Simulation summary

Interstitial selenium (Se_i) in orthorhombic Mg3S2Se in Immm was studied in r²SCAN with HSE06 band edges, where its (+2/+1) CTL above the VBM equals 0.35 eV, its (+2/+1) CTL below the CBM equals 2.88 eV, its (+1/0) CTL above the VBM equals 0.44 eV and its (+1/0) CTL below the CBM equals 2.78 eV. An iron dopant on a niobium site (FeNb) in orthorhombic Cu2KNbSe4 in Ama2 was studied in HSE06, where its (0/-1) CTL above the VBM equals 0.64 eV, its (0/-1) CTL below the CBM equals 1.57 eV, its (-1/-2) CTL above the VBM equals 1.21 eV and its (-1/-2) CTL below the CBM equals 1.00 eV. Within HSE06, interstitial O in Ca2Al2O5 in Fmmm (remark: further charges may be stable) is found to have a (0/-2) CTL above the VBM of 2.32 eV and a (0/-2) CTL below the CBM of 2.83 eV. Within HSE06, oxygen on the iodine site (OI) in orthorhombic B5IO9Ra2 in Pnn2 (2a site at (0, 0, 0.64)) is found to have a (0/-1) CTL above the VBM of 1.41 eV and a (0/-1) CTL below the CBM of 3.93 eV.